We ran r2SCAN meta-GGA on Mn₂Fe₅Ni in P4mm and found that its total magnetic moment per atom is 2.6 μB/atom.

When Mg₂Ti₄CN in P-3m1 (-1% uniaxial deformation along [0001]) is calculated with r2SCAN meta-GGA, the unit-cell parameter a is 3.079 Å, the cell length c is 14.54 Å, the volumetric mass density is 3.701 g/cm^3, the mean NN distance is 2.340 Å, the smallest first-neighbour distance of nitrogen is 2.085 Å and the maximum distance from N to its first-shell neighbors is 2.085 Å.

When Sn4P5 in C2/m is calculated with SevenNet-l3i5 (machine-learned potential) (remark: doubtful: it relaxed to a cell whose proportions differ from the given one's by over 8%), the E_f is 0.1 eV atom⁻¹.

When PbHg₃S₂Se₂ in Pmm2 (chemically ordered, Amm2) is calculated with HSE06 hybrid DFT, the E_f is -0.3 eV atom⁻¹.

We ran N12 on Sc₅Ir₆Al in Immm and found that its E_f is -1.0 eV atom⁻¹.

We ran DFT (PBEsol) on In2GaP2As in Cm and found that its E_f is -0.2 eV atom⁻¹.

We ran r2SCAN meta-GGA on HfV3 in P4/nmm and found that its theoretical band gap Eg is 0.0 eV.

We ran HSE06 hybrid DFT on Sc₃InO₆ in R3 and found that its theoretical lowest direct band-gap energy E_dir is 5.632 eV and its median of the energy distribution of optical transitions is 9.475 eV.

We ran DD-RSH-CAM on UAs₂O₆ in P-3m1 and found that its theoretical band gap Eg is 3.1 eV.

We ran r²SCAN+D3(BJ) on BiSb₃S₃ in R-3m and found that its volume per atom is 27 Å³/atom.

When PtMo₂Se₂Te₄ in P-6m2 ((0001) biaxial strain, ε∥ = +2%, ε⊥ = 0) is calculated with r2SCAN meta-GGA, the electronic density of states near the Fermi level (within about 0.2 eV) is 0.342 states/eV per atom.

When RbCl₂ in I4/mmm (+1.5% (110) biaxial strain) is calculated with r2SCAN meta-GGA, the volume per atom is 36 Å³/atom.

We ran HLE17 on KReF₆ in Fm-3m and found that its theoretical band gap Eg is 0.0 eV.

When C6H6AlIO2 in P-1 (at 0.5 GPa) is calculated with HSE06+D3, the theoretical band gap Eg is 4.0 eV.

When Mn₄Ga in I4/m is calculated with DFT (PBEsol), the E_f is 0.0 eV atom⁻¹.

We ran DFT (PBEsol) on Ti6AgSe8 in R-3 and found that its electronic density of states near the Fermi level (within about 0.4 eV) is 0.883 states/eV per atom, its G_VRH is 9.60 GPa, its Hill-averaged Young's modulus is 27.23 GPa, its elastic constant C11 is 61.77 GPa, its elastic constant C12 is 40.60 GPa and its elastic constant C13 is 49.72 GPa.

When Ta₃TiC₂Ge₂ in P3m1 is calculated with optB86b-vdW, the theoretical band gap Eg is 0.0 eV.

We ran HISS on Pd₂CuGa in P4/mmm (-0.8% (001) biaxial strain) and found that its electronic density of states near the Fermi level (within about 0.2 eV) is 0.143 states/eV per atom, its energy difference ΔE with respect to the unstrained lattice is 1.087 meV per atom and its average in-plane stress (tensile positive) is -1.572 GPa.

When ordered ZnS₀.₅Se₀.₅ in P3m1 is calculated with HSE06 hybrid DFT, the theoretical lowest direct band-gap energy E_dir is 2.434 eV.

We ran DFT (PBEsol) on HfZr₂SiO₈ in Pmmn and found that its E_f is -3.2 eV atom⁻¹.

When Nb₂TaSiGe₅ in C2 is calculated with HSE06 hybrid DFT, the volume per atom is 16 Å³/atom.

When V₆Al₂C in Immm is calculated with SevenNet-0 (machine-learned potential) (remark: doubtful), the bulk modulus is 203 GPa.

When LiBi₄Nb₃O₁₄ in C2/c is calculated with r2SCAN meta-GGA, the static dielectric constant κ is 69.

We ran AM05 on Ti₂Ag₃ in I4/mmm (external pressure of 15 GPa) and found that its total magnetic moment per atom is 0.1 μB/atom.

We ran HSE06 hybrid DFT on Ag₂ZnSnS₃Te in Cm ([100], [010] shear strain component = +3%) and found that its mean NN distance is 2.461 Å, its smallest first-neighbour distance of silver is 2.546 Å and its maximum distance from Ag to its first-shell neighbors is 2.792 Å.

When InAl₅As₃P₃ in P3m1 (-2.25% uniaxial deformation along [11-20]) is calculated with GFN1-xTB (tight binding), the volume per atom is 22 Å³/atom.

We ran RPA@r²SCAN on CaHf₂Pt₃ in P4/mmm and found that its E_f is -1.0 eV atom⁻¹.

We ran PET-OMAD-S (machine-learned potential) on BaIr₂Ga₅ in Immm ([001], [100] shear strain component = +4.5%) and found that its energy difference ΔE with respect to the unstrained lattice is 3.101 meV per atom and its shear stress component is 1.115 GPa.

When PtPdHgIn in Pmmm is calculated with rSCAN, the electronic density of states near the Fermi level (within about 0.2 eV) is 0.412 states/eV per atom and the average vF is 7.224 10⁵ m/s.

We ran DFT-LDA on CaIrSn₂ in Cmcm (remark: doubtful: it includes the strain energy of another functional's geometry) and found that its E_f is -0.6 eV atom⁻¹.

We ran HSE12 on Mo₂Co₃Pt₂Ni in I-4m2 and found that its theoretical band gap Eg is 0.0 eV.

We ran DFT (PBEsol) on MoSiGe in P3212 (+0.75% biaxial strain in the (11-20) plane) and found that its energy difference ΔE with respect to the unstrained lattice is 2.131 meV per atom and its average in-plane stress (tensile positive) is 3.327 GPa.